First-principles data

compound & space group & theory & remark & average volume per atom [Å3/atom] \\
\hline
Al$_{3}$GaS$_{4}$F$_{4}$ & P3m1 & HSE06+D3 & - & 19.6 \\
Co$_{7}$Pt & Fm-3m & DFT-r2SCAN & - & 11.6 \\
Zr4GaSi & I422 & DFT-r2SCAN & - & 19.9 \\
MgCd$_{2}$ZnTe$_{4}$ & Cm & DFT-HSE06 & - & 33.3 \\
Nb$_{3}$Cu$_{2}$ & I4/mmm & PET-MAD-S 1.6 (machine-learned potential) & - & 15.7 \\
Mn2Ga2Se5 & P-3m1 & r2SCAN+rVV10 & not the ground state & 23.0 \\
NbCo$_{3}$ & Pmmn & MACE-MPA-0 (machine-learned potential) & - & 12.3 \\
Pd$_{6}$In$_{5}$Sn$_{3}$ & Cm & PET-OMAD-S (machine-learned potential) & - & 20.6 \\
Pb$_{2}$CdO$_{2}$Cl$_{2}$ & C2/m & rev-vdW-DF2 & - & 21.9 \\
Ba2AsH & P4/nmm & DFT-PBEsol & - & 27.5 \\
CoNi$_{2}$Ga$_{3}$ & P4/mmm & DFT-PBEsol & - & 11.7 \\
Pd$_{2}$Cu$_{2}$Sn & C2/m & DFT-PBEsol & - & 14.5 \\
Al5N2AsSb2 & Imm2 & SevenNet-0 (machine-learned potential) & - & 18.0 \\
Sr2PtLi & Cm & PET-OMat-S (machine-learned potential) & - & 32.8 \\
CaAg2Al2 & P4/nmm & DFT-HSE06 & - & 21.0 \\
K2TeBr4 & I4/mmm & DFT-HSE06 & - & 37.7 \\